First-principles data

With r2SCAN+rVV10, we obtain for amorphous (Bi2O3)0.481(BaO)0.519 (remark: a learned potential made the glass) a mass density of 7.047 g cm⁻³, an elastic modulus (E) of 34.4 GPa, an average cation coordination number of 5.00, an average bond length d_avg of 2.441 Å and a formation energy of -1.80 eV/atom.
With r2SCAN+rVV10, we obtain for amorphous (HfO2)0.83(WO3)0.17 (remark: a learned potential made the glass) a mass density of 8.389 g cm⁻³, an elastic modulus (E) of 110 GPa, an average cation coordination number of 6.06, an average bond length d_avg of 2.059 Å and a formation energy of -3.39 eV/atom.
With r²SCAN, we obtain for amorphous Fe57Co20Ta5B18 (at.%) (remark: a learned potential made the glass) a mass density of 8.385 g cm⁻³, an average number of nearest neighbors per atom of 12.3, an average bond length d_avg of 2.491 Å and a formation energy of 0.0185 eV/atom.
Calculations on amorphous SiO1.286N0.476 with r2SCAN+rVV10 (remark: a learned potential made the glass) yield a mass density of 2.531 g cm⁻³, an elastic modulus (E) of 114 GPa, an average cation coordination number of 3.99, an average bond length d_avg of 1.662 Å and a formation energy of -2.36 eV/atom.
Calculations on amorphous (SnO2)0.557(Al2O3)0.19(SiO2)0.177(In2O3)0.076 with r2SCAN+rVV10 (remark: a learned potential made the glass) yield a mass density of 5.221 g cm⁻³, an elastic modulus (E) of 123 GPa, an average cation coordination number of 5.20, an average bond length d_avg of 1.965 Å and a formation energy of -2.31 eV/atom.
Calculations on amorphous Fe64B23Y13 with r²SCAN (remark: a learned potential made the glass) yield a mass density of 6.462 g cm⁻³, an average number of nearest neighbors per atom of 11.4, an average bond length d_avg of 2.572 Å and a formation energy of 0.00656 eV/atom.
With r2SCAN+rVV10, we obtain for amorphous Si0.66Al0.34O0.822N0.672 (remark: a learned potential made the glass) a mass density of 2.910 g cm⁻³, an elastic modulus (E) of 171 GPa, an average cation coordination number of 4.09, an average bond length d_avg of 1.741 Å and a formation energy of -2.11 eV/atom.
Calculations on amorphous Zr50Ti11B39 (at.%) with r²SCAN (remark: a learned potential made the glass) yield a mass density of 5.852 g cm⁻³, an average bond length d_avg of 2.785 Å and a formation energy of -0.319 eV/atom.
With r2SCAN+rVV10, we obtain for amorphous Zn71Si29 oxide (remark: a learned potential made the glass) a mass density of 4.464 g cm⁻³, an elastic modulus (E) of 89.6 GPa, an average cation coordination number of 4.16, an average bond length d_avg of 1.889 Å and a formation energy of -2.11 eV/atom.
With r2SCAN+rVV10, we obtain for amorphous (ZrO2)0.556(TiO2)0.333(La2O3)0.111 (remark: a learned potential made the glass) a mass density of 5.304 g cm⁻³, an elastic modulus (E) of 112 GPa, an average cation coordination number of 6.39, an average bond length d_avg of 2.176 Å and a formation energy of -3.60 eV/atom.
With r2SCAN+rVV10, we obtain for amorphous Sn52Si30W18 oxide (remark: a learned potential made the glass) a mass density of 5.032 g cm⁻³, an elastic modulus (E) of 75.4 GPa, an average cation coordination number of 4.98, an average bond length d_avg of 1.904 Å and a formation energy of -2.13 eV/atom.
With r2SCAN+rVV10, we obtain for amorphous Ge16As5Se79 (remark: a learned potential made the glass) a mass density of 4.255 g cm⁻³, an elastic modulus (E) of 13.7 GPa, an average number of nearest neighbors per atom of 2.37, an average bond length d_avg of 2.379 Å and a formation energy of -0.0738 eV/atom.
Calculations on amorphous Fe60Si12B28 (at.%) with r²SCAN (remark: a learned potential made the glass) yield a mass density of 6.756 g cm⁻³, an average number of nearest neighbors per atom of 11.9, an average bond length d_avg of 2.406 Å and a formation energy of -0.0523 eV/atom.
With r2SCAN+rVV10, we obtain for amorphous Ge37As6Te57 (remark: a learned potential made the glass) a mass density of 5.437 g cm⁻³, an elastic modulus (E) of 24.4 GPa, an average number of nearest neighbors per atom of 2.84, an average bond length d_avg of 2.682 Å and a formation energy of 0.0648 eV/atom.
With r2SCAN+rVV10, we obtain for amorphous Sb34Te66 (at.%) (remark: a learned potential made the glass) a mass density of 5.916 g cm⁻³, an elastic modulus (E) of 22.4 GPa, an average number of nearest neighbors per atom of 2.58, an average bond length d_avg of 2.900 Å and a formation energy of 0.00921 eV/atom.
With r2SCAN+rVV10, we obtain for amorphous (PbO)0.625(Bi2O3)0.175(Nb2O5)0.075(WO3)0.125 (remark: a learned potential made the glass) a mass density of 7.578 g cm⁻³, an elastic modulus (E) of 31.5 GPa, an average cation coordination number of 4.78, an average bond length d_avg of 2.231 Å and a formation energy of -1.71 eV/atom.